DFT results

| formula | case | functional | remark | reaction energy for uptake of the ligand [eV] |
|---|---|---|---|---|
| bare m-HfO2(-111) surface | reaction Hf(CF3COO)* + CF3COOH(g) → Hf(CF3COO)2* + H* (on O) at a top Hf atom (originally bonded to 6 O), 1.31 nm² supercell | rev-vdW-DF2//r2SCAN+rVV10 | not checked against measurements; a state may be metastable | -1.68 |
| fluorinated α-Al2O3(0001), with 15.3 F per nm² | reaction Al* + F* + SiH4(g) → AlH* + SiH3F(g) at a top Al atom (originally bonded to 3 O and 3 F), 1.37 nm² cell | HSE06-D3(BJ)//r2SCAN+rVV10 | not checked against measurements | 0.92 |
| amorphous-state HfF4 | reaction Hf(CH3)3* + F* + CH4(g) → Hf(CH3)4* + HF(g) at a top Hf atom (originally bonded to 6 F), 1.39 nm² supercell | RPBE//r2SCAN+rVV10 | not checked against measurements; one site of one small amorphous model | 3.15 |
| fluorinated m-HfO2(-111) with 18.3 F/nm² | reaction Hf(NH2)* + F* + NH3(g) → Hf(NH2)2* + HF(g) at a top Hf atom (originally bonded to already come out onto the surface, 6.3 Å from its site, and has 6 F), 1.31 nm² supercell with the surface rebuilt | ωB97M-V//r2SCAN+rVV10 | not checked against measurements; the surface has many rebuilt forms, and lower ones may exist; the surface is metastable, as it has a lower form | 0.74 |
| β-phase ZrF4(100) with a single added ZrF4 unit | reaction Zr* + F* + Al(CH3)3(g) → Zr(CH3)* + AlF(CH3)2(g) at the added Zr atom (originally bonded to 6 F), 1.54 nm² supercell | HSE06-D3(BJ)//r2SCAN+rVV10 | not checked against measurements | 0.20 |
| bixbyite-structure Y2O3(111) fluorinated to 3.1 F per nm² | reaction Y* + F* + Hhfac(g) → Y(hfac)* + HF(g) at a top Y atom (originally bonded to 3 O and 3 F), 1.94 nm² supercell | ωB97M-V//r2SCAN+rVV10 | not checked against measurements; a state may be metastable | 0.06 |
| YF3(010) | reaction Y* + F* + HCOOH(g) → Y(HCOO)* + HF(g) at a top Y atom (originally bonded to 8 F), 1.66 nm² cell | rev-vdW-DF2//r2SCAN+rVV10 | not checked against measurements | -0.03 |
| MgF2(110) surface | reaction Mg* + F* + SiH4(g) → MgH* + SiH3F(g) at a top Mg atom (originally bonded to 5 F), 1.58 nm² supercell | ωB97M-V//r2SCAN+rVV10 | not checked against measurements; a state may be metastable | 1.36 |
| fluorinated m-ZrO2(-111) with 18.0 F/nm² | reaction Zr* + THF(g) → Zr(THF)* at a top Zr atom (originally bonded to already come out onto the surface, 6.4 Å from its site, and has 6 F), 1.33 nm² supercell with the surface rebuilt | HSE06-D3(BJ)//r2SCAN+rVV10 | not checked against measurements; includes a rearrangement of the surface; the surface has many rebuilt forms, and lower ones may exist; the surface is metastable, as it has a lower form | -1.58 |
| ScF3(100) surface at its five-coordinated site | reaction Sc(OCH3)2* + F* + CH3OH(g) → Sc(OCH3)3* + HF(g) at a top Sc atom (originally bonded to 5 F), 1.62 nm² supercell | HSE06-D3(BJ)//r2SCAN+rVV10 | not checked against measurements; a state may be metastable | 0.92 |
| α-AlF3(01-12) with one extra AlF3 formula unit | reaction Al* + F* + CH3SH(g) → Al(SCH3)* + HF(g) at the added Al atom (originally bonded to 5 F), 1.92 nm² supercell | ωB97M-V//r2SCAN+rVV10 | not checked against measurements | 0.60 |
| Ir(111) with an adatom | reaction Ir(acac)2* + Hacac(g) → Ir(acac)3* + 0.5 H2(g) at the added Ir atom (originally bonded to 3 Ir), 1.59 nm² cell | rev-vdW-DF2//r2SCAN+rVV10 | not checked against measurements; a state may be metastable | -0.93 |
| NiF2(110) surface | reaction Ni(acac)* + F* + Hacac(g) → Ni(acac)2* + HF(g) at a top Ni atom (originally bonded to 5 F), 1.20 nm² supercell | RPBE//r2SCAN+rVV10 | not checked against measurements; crowded by its periodic images | 1.98 |
| amorphous SiO2 surface with an F coverage of 4.1 nm⁻² | reaction Si* + F* + C2H6(g) → Si(C2H5)* + HF(g) at a top Si atom (originally bonded to 3 O and 1 F), 1.45 nm² supercell | RPBE//r2SCAN+rVV10 | not checked against measurements; one patch of a glass that a learned potential made | 1.44 |
| surface-fluorinated β-Ga2O3(010), 11.6 F nm⁻² | reaction GaH* + F* + SiH4(g) → GaH2* + SiH3F(g) at a top Ga atom (originally bonded to 3 F and 2 O), 1.37 nm² supercell | ωB97M-V//r2SCAN+rVV10 | not checked against measurements; a state may be metastable; the surface is metastable, as it has a lower form | 0.45 |
| bare rutile-phase TiO2(110) slab | reaction Ti(acac)3* + Hacac(g) → Ti(acac)4* + H* (on O) at a top Ti atom (originally bonded to 5 O), 1.15 nm² supercell | HSE06-D3(BJ)//r2SCAN+rVV10 | not checked against measurements; a state may be metastable; crowded by its periodic images; sensitive to the slab's thickness | -0.14 |
| (100) surface of β-ZrF4 | reaction Zr(acac)2* + F* + Sn(acac)2(g) → Zr(acac)3* + SnF(acac)(g) at a top Zr atom (originally bonded to 6 F), 1.54 nm² supercell | r2SCAN+rVV10 | not checked against measurements; a state may be metastable; crowded by its periodic images | 0.05 |
| CuCl2(001) surface | reaction Cu* + Cl* + HBr(g) → CuBr* + HCl(g) at a top Cu atom (originally bonded to 4 Cl), 1.67 nm² supercell | RPBE//r2SCAN+rVV10 | not checked against measurements; a lower magnetic state may exist; its electronic state is in doubt | -0.08 |
| LiF(100) | reaction Li* + F* + Ga(NMe2)3(g) → Li(NMe2)* + GaF(NMe2)2(g) at a top Li atom (originally bonded to 5 F), 1.18 nm² cell | RPBE//r2SCAN+rVV10 | not checked against measurements | 2.25 |
| amorphous-state GaF3 | reaction Ga(acac)* + F* + Hacac(g) → Ga(acac)2* + HF(g) at a top Ga atom (originally bonded to 5 F), 1.39 nm² supercell | ωB97M-V//r2SCAN+rVV10 | not checked against measurements; a state may be metastable; one site of one small amorphous model | -0.38 |
| LaF3(0001) surface | reaction LaBr2* + F* + HBr(g) → LaBr3* + HF(g) at a top La atom (originally bonded to 9 F), 1.33 nm² supercell | HSE06-D3(BJ)//r2SCAN+rVV10 | not checked against measurements | -0.38 |
| fluorinated (110) surface of rutile SnO2 bearing 9.3 F atoms per nm² | reaction Sn(acac)* + F* + Hacac(g) → Sn(acac)2* + HF(g) at a top Sn atom (originally bonded to 5 O and 1 F), 1.29 nm² supercell | rev-vdW-DF2//r2SCAN+rVV10 | not checked against measurements; a state may be metastable; sensitive to the slab's thickness | 1.08 |
| SrF2(111) | reaction Sr(acac)* + F* + Sn(acac)2(g) → Sr(acac)2* + SnF(acac)(g) at a top Sr atom (originally bonded to 7 F), 1.29 nm² cell | r2SCAN+rVV10 | not checked against measurements; crowded by its periodic images | -0.03 |
| (100)-oriented δ-ZnCl2 surface | reaction Zn* + Cl* + HNMe2(g) → Zn(NMe2)* + HCl(g) at a top Zn atom (originally bonded to 4 Cl), 1.82 nm² supercell | RPBE//r2SCAN+rVV10 | not checked against measurements | 1.01 |